DFT results

| crystal | symmetry | system | functional | ballistic conductance per area (across the (0001) plane) [×10¹⁵ S/m²] | ballistic conductance per area (across the (10-10) plane) [×10¹⁵ S/m²] | ballistic conductance per area (across the (11-20) plane) [×10¹⁵ S/m²] | ballistic conductance per area (across the (10-11) plane) [×10¹⁵ S/m²] |
|---|---|---|---|---|---|---|---|
| B82-Zr2Al | P6_3/mmc | r²SCAN geometry | r2SCAN meta-GGA | 0.705 | 0.515 | 0.518 | 0.600 |